{"compound": "neutral aqueous hydrolysis of Ga(OH)2(H2O)–PH2 (a cluster mimicking GaP) at the Ga–P bond", "system": "4 further explicit waters, in pure water, hydrolysis", "method": "PBE0-D3(BJ)/SMD//B3LYP-D4", "remark": "this method missed its lab check; the metal has fewer neighbors than in many solids, so may react far more easily than its film; the metal may hold too few waters; ωB97M-V's barriers on metals are below measured ones", "Gibbs free energy of activation ΔG‡ at 25 °C for the greatest climb from the reactants or any previously reached minimum [kJ mol⁻¹]": 63.0, "log10 of the pseudo-first-order Eyring rate constant per bond in s⁻¹ at 25 °C in pure water": 1.8}
{"compound": "aqueous cleavage of the Si-O bond of Si(CH2Cl)(OH)2-OSiH3 (a cluster model of a low-k film or a silane's monolayer) by acid hydrolysis with H3O⁺", "system": "3 further explicit waters, etchant at 1 mol/L, an alternative to the lowest path found, associative path", "method": "LC-ωPBE-D3(BJ)/SMD//B3LYP-D4", "remark": "this method missed its lab check; probably too high, as the hydronium must stay beside the bond", "Gibbs free energy of activation ΔG‡ at 25 °C for the greatest climb from the reactants or any previously reached minimum [kJ mol⁻¹]": 104.0}
{"compound": "Si-N cleavage reaction in the SiN_x wet etch by aqueous HF (model cluster Si(NH2)3-NHSiH3)", "system": "3 further explicit waters, etchant at 1 mol/L, associative path", "method": "DLPNO-CCSD(T)/CBS//B3LYP-D4 plus ωB97M-V/SMD solvation", "remark": "this method missed its lab check; probably overstates the barrier, as another protonated group would leave first; ωB97M-V's Si-N barriers are far below those from measured etch rates", "Gibbs free energy of activation ΔG‡ at 25 °C for the greatest climb from the reactants or any previously reached minimum [kJ mol⁻¹]": 66.0, "log10 of the per-bond transition state theory rate in s⁻¹ at 25 °C in 1 M etchant": 1.2}
{"compound": "the aqueous cleavage of the Si-O bond of Si(CH3)(OH)2-OSiH3 (a cluster model of a low-k organosilicate) by HF with H3PO4", "system": "3 further explicit waters, etchant at 1 mol/L, its parts already together, associative path", "method": "ωB97M-V/SMD//B3LYP-D4", "remark": "this method missed its lab check", "Gibbs free energy of activation ΔG‡ at 25 °C for the greatest climb from the reactants or any previously reached minimum [kJ mol⁻¹]": 70.8, "log10 of the per-bond transition state theory rate in s⁻¹ at 25 °C with 1 M preformed etchant complex": 0.4}
{"compound": "aqueous cleavage of the Si-N bond of SiCl(OH)2-NHSiH3 (a cluster model of nitride with leftover Cl) by acid hydrolysis with H3O⁺", "system": "3 further explicit waters, etchant at 1 mol/L, an alternative to the lowest path found, associative path", "method": "ωB97M-V/C-PCM//B3LYP-D4", "remark": "this method missed its lab check; ωB97M-V's Si-N barriers are far below those from measured etch rates", "Gibbs free energy of activation ΔG‡ at 25 °C for the greatest climb from the reactants or any previously reached minimum [kJ mol⁻¹]": 68.3}
{"compound": "H3PO4-aided aqueous reaction of water with the SiO2 model cluster Si(OSiH3)2(OCH3)-OSiH3 that breaks the Si–O bond", "system": "3 further explicit waters, etchant at 1 mol/L, an alternative to the lowest path found, associative path", "method": "ωB97M-V/SMD//B3LYP-D4", "remark": "this method missed its lab check", "Gibbs free energy of activation ΔG‡ at 25 °C for the greatest climb from the reactants or any previously reached minimum [kJ mol⁻¹]": 120.5}
{"compound": "the aqueous cleavage of the Ga-O bond of [Ga(OH)3-OSi(OH)3]⁻ (a cluster model of a silicate of Ga) by OH⁻", "system": "3 further explicit waters, etchant at 1 mol/L, hydrolysis", "method": "ωB97M-V/SMD//B3LYP-D4", "remark": "this method missed its lab check; continuum solvation is poor at so high a charge; the metal has fewer neighbors than in many solids, so may react far more easily than its film; the metal may hold too few waters; ωB97M-V's barriers on metals are below measured ones; forms with a further bridge, which can be much lower, were left out", "Gibbs free energy of activation ΔG‡ at 25 °C for the greatest climb from the reactants or any previously reached minimum [kJ mol⁻¹]": 35.3, "log10 of the per-bond transition state theory rate in s⁻¹ at 25 °C in 1 M etchant": 6.6}
{"compound": "the aqueous oxidation of the Si-H bond of Si(OSiH3)(SiH3)(OH)-H (a cluster model of silicon with oxygen) by peracetic acid", "system": "3 further explicit waters, etchant at 1 mol/L, multistep oxidation", "method": "PBE0-D3(BJ)/SMD//B3LYP-D4", "remark": "this method missed its lab check", "Gibbs free energy of activation ΔG‡ at 25 °C for the greatest climb from the reactants or any previously reached minimum [kJ mol⁻¹]": 80.1, "log10 of the per-bond transition state theory rate in s⁻¹ at 25 °C in 1 M etchant": -1.2}
{"compound": "Si(OH)F2-OSiH3 + NH4⁺/F⁻ (aqueous Si–O cleavage, SiO2 cluster model)", "system": "3 further explicit waters, etchant at 1 mol/L, its parts already together, associative path", "method": "ωB97M-V/C-PCM//B3LYP-D4", "remark": "this method missed its lab check", "Gibbs free energy of activation ΔG‡ at 25 °C for the greatest climb from the reactants or any previously reached minimum [kJ mol⁻¹]": 68.2, "log10 of the per-bond transition state theory rate in s⁻¹ at 25 °C with 1 M preformed etchant complex": 0.8}
{"compound": "the aqueous oxidation of the Si-Si bond of Si(OH)3-SiH3 (a cluster model of silicon) by H2O2 with H3O⁺", "system": "3 further explicit waters, etchant at 1 mol/L, its parts already together, multistep oxidation", "method": "r²SCAN-D4/SMD//B3LYP-D4", "remark": "this method missed its lab check", "Gibbs free energy of activation ΔG‡ at 25 °C for the greatest climb from the reactants or any previously reached minimum [kJ mol⁻¹]": 60.9, "log10 of the per-bond transition state theory rate in s⁻¹ at 25 °C with 1 M preformed etchant complex": 2.1}
{"compound": "HO2⁻-mediated Si–H bond oxidation of the Si model cluster SiH2(SiH3)–H in water", "system": "3 further explicit waters, etchant at 1 mol/L, multistep oxidation", "method": "LC-ωPBE-D3(BJ)/SMD//B3LYP-D4", "remark": "this method missed its lab check", "Gibbs free energy of activation ΔG‡ at 25 °C for the greatest climb from the reactants or any previously reached minimum [kJ mol⁻¹]": 106.0, "log10 of the per-bond transition state theory rate in s⁻¹ at 25 °C in 1 M etchant": -5.8}
{"compound": "Hf–O bond cleavage in Hf(OH)3-OHf(OH)3 (HfO2 cluster model) by HF2⁻ and NH4⁺ in aqueous solution", "system": "3 further explicit waters, etchant at 1 mol/L, its parts already together, a path on which the metal first binds the new group", "method": "ωB97M-V/SMD//B3LYP-D4", "remark": "this method missed its lab check; the metal has fewer neighbors than in many solids, so may react far more easily than its film; the metal may hold too few waters; ωB97M-V's barriers on metals are below measured ones; forms with a further bridge, which can be much lower, were left out", "activation free energy at 25 °C (largest rise from the reactants or any earlier minimum, on or off the pathway) [kJ mol⁻¹]": 87.1, "log10 of the per-bond transition state theory rate in s⁻¹ at 25 °C with 1 M preformed etchant complex": -2.5}
{"compound": "Si–O bond cleavage by aqueous H2F3⁻ in the low-k organosilicate cluster model Si(CH3)(OH)2-OSiH3", "system": "3 further explicit waters, etchant at 1 mol/L, associative path", "method": "r²SCAN-D4/SMD//B3LYP-D4", "remark": "this method missed its lab check", "Gibbs free energy of activation ΔG‡ at 25 °C for the greatest climb from the reactants or any previously reached minimum [kJ mol⁻¹]": 51.6, "log10 of the per-bond transition state theory rate in s⁻¹ at 25 °C in 1 M etchant": 3.8}
{"compound": "the aqueous cleavage of the Si-N bond of SiF3-N(SiH3)2 (a cluster model of silicon nitride) by F⁻ with NH4⁺", "system": "3 further explicit waters, etchant at 1 mol/L, its parts already together, associative path", "method": "ωB97M-V/C-PCM//B3LYP-D4", "remark": "this method missed its lab check; ωB97M-V's Si-N barriers are far below those from measured etch rates", "Gibbs free energy of activation ΔG‡ at 25 °C for the greatest climb from the reactants or any previously reached minimum [kJ mol⁻¹]": 40.3, "log10 of the per-bond transition state theory rate in s⁻¹ at 25 °C with 1 M preformed etchant complex": 5.7}
{"compound": "Si–C bond cleavage in the SiC or SiCO cluster model Si(CH2SiH3)2(OH)-CH2SiH3 by F⁻ in aqueous solution", "system": "3 further explicit waters, etchant at 1 mol/L, associative path", "method": "PBE0-D3(BJ)/SMD//B3LYP-D4", "remark": "this method missed its lab check", "Gibbs free energy of activation ΔG‡ at 25 °C for the greatest climb from the reactants or any previously reached minimum [kJ mol⁻¹]": 150.2, "log10 of the per-bond transition state theory rate in s⁻¹ at 25 °C in 1 M etchant": -13.5}
{"compound": "aqueous cleavage of the Si-O bond of Si(CH3)2(CH2OC(O)(C(CH3)(=CH2)))-OCH2CH3 by OH⁻", "system": "3 further explicit waters, etchant at 1 mol/L, associative path", "method": "ωB97M-V/SMD//B3LYP-D4", "remark": "this method missed its lab check", "Gibbs free energy of activation ΔG‡ at 25 °C for the greatest climb from the reactants or any previously reached minimum [kJ mol⁻¹]": 55.5, "log10 of the per-bond transition state theory rate in s⁻¹ at 25 °C in 1 M etchant": 3.1, "log k_2 (Eyring, per bond, k_2 in M⁻¹ s⁻¹, 25 °C, infinite dilution)": 3.1}